Computed values

Compound & Symmetry & Case & Functional & Result & measured \\
\hline
InSbO4 & P21/c & no spin & DFT (r2SCAN) & cell volume per atom 12.2 Å³ per atom & - \\
Ti$_{3}$Al & P6$_{3}$/mmc & - & DFT (PBEsol) & density 4.39 g/cm^3; E$_{hull}$ (compound itself excluded from the hull) -45 meV atom⁻¹; D(E$_{F}$) 0.58 per eV per atom & density = 4.2 g/cm³ \\
CaCu5-type YCu$_{5}$ & - & (10-10) surface & DFT (r2SCAN) & γ$_{surf}$ 1.49 J/m2 & - \\
KCo$_{2}$In$_{9}$ & P6/mmm & - & r2SCAN+rVV10 & elastic shear modulus 37 GPa; Young's modulus 92 GPa & - \\